OH-terminated amorphous SiO₂ (4.1 OH nm⁻²), tris(methylcyclopentadienyl)yttrium adsorbed, simulation cell cross-section 1.45 nm²
functional: r2SCAN+rVV10
remark: one patch of a glass that a learned potential made; the slab has a lower form
adsorption-induced dipole moment per cell, positive if its positive end points away from the surface: -0.29 e Å
zero-point energy correction to the adsorption energy: 0.06 eV
harmonic-limit adsorption entropy at 250 °C, 1 bar: -222 J/(mol K)

H-terminated Si(100)-(2×1), one H per surface dimer atom, H2 adsorbed on a full inhibitor layer of butylphosphonic acid (bound by BuPO3H2 + H* → PC4H10O3* + H2; 5.1 per nm²), simulation cell cross-section 1.18 nm²
functional: r2SCAN+rVV10
adsorption-induced dipole moment per cell, positive if its positive end points away from the surface: 0.00 e Å
zero-point energy correction to the adsorption energy: 0.03 eV
harmonic-limit adsorption entropy at 250 °C, 1 bar: -57 J/(mol K)

clean Ru(0001) surface, H2O adsorbed on a full inhibitor layer of methanesulfonic acid (bound by MeSO3H → CH3SO3* + ½ H2; 5.7 per nm²), simulation cell cross-section 1.57 nm²
functional: r2SCAN+rVV10
remark: the reference surface relaxed to a lower form
adsorption-induced dipole moment per cell, positive if its positive end points away from the surface: 0.05 e Å
work function change ΔΦ on adsorption: -0.07 eV
zero-point energy correction to the adsorption energy: 0.07 eV
harmonic-limit adsorption entropy at 250 °C, 1 bar: -120 J/(mol K)

amorphous MoO3 with 4.1 OH per nm² (a model of molybdenum's native oxide), dimethylbis(methylcyclopentadienyl)hafnium adsorbed, 1.46 nm² cell
functional: r2SCAN+rVV10
remark: one patch of a glass that a learned potential made
adsorption-induced dipole moment per cell, positive if its positive end points away from the surface: 0.11 e Å
zero-point energy correction to the adsorption energy: 0.02 eV
harmonic-limit adsorption entropy at 250 °C, 1 bar: -186 J/(mol K)

clean Cu(111) surface, Mo(C6H6)2 adsorbed, simulation cell cross-section 0.88 nm²
functional: r2SCAN+rVV10
adsorption-induced dipole moment per cell, positive if its positive end points away from the surface: 1.02 e Å
work function change ΔΦ on adsorption: -2.09 eV
zero-point energy correction to the adsorption energy: 0.00 eV
harmonic-limit adsorption entropy at 250 °C, 1 bar: -154 J/(mol K)

hydroxylated (1̄11) surface of monoclinic HfO₂ with terminal and bridging OH coverages of 2.3 and 2.3 nm⁻², respectively, MoOCl4 adsorbed, simulation cell cross-section 1.31 nm²
functional: r2SCAN+rVV10
remark: includes a surface proton's move; the adsorbed molecule has a nearly broken bond
adsorption-induced dipole moment per cell, positive if its positive end points away from the surface: -0.40 e Å
zero-point energy correction to the adsorption energy: 0.03 eV

TiN(111), with a full layer of O in the places of the next N, and H on one O in three, carrying the product of O-H* + Ru(dmbd)(CO)3 → O-Ru(CO)3(dmbd·H)*, H2 adsorbed, 0.93 nm² cell
functional: r2SCAN+rVV10
remark: includes a rearrangement of the surface
adsorption-induced dipole moment per cell, positive if its positive end points away from the surface: 0.02 e Å
work function change ΔΦ on adsorption: -0.03 eV
zero-point energy correction to the adsorption energy: 0.19 eV
harmonic-limit adsorption entropy at 250 °C, 1 bar: -121 J/(mol K)